Simulation summary

When a surface Ta atom (bonded to H and 5 N; 0.6 Å below the adsorbate-free surface's top heavy atom; one of 4 alike) beside reacted SiH4 (split into SiH2 (on N and Ta) and 2 × H (on Ta)) on distorted, bare (100) slab of cubic TaN (at a coverage of 0.65/nm²) is calculated with RPBE ΔSCF on r2SCAN+rVV10 geometries (remark: its lab check passed, but had no case like this; the thin slab distorts; the surface is metastable, as it has a lower form; the slab is probably too thin, so it may be 0.4 eV off; other products may be lower), the Ta 4f7/2 chemical shift referenced to the substrate's own Ta 4f7/2 line is -0.36 eV.